compound	symmetry	case	theory	remark	energy of substitution [eV]
Ga2AlN3	Cmc21	Pb substitutional on Al, 1 in every 4 substituted	PBE+D3(BJ)	doubtful: it includes the strain energy of another functional's geometry	6.55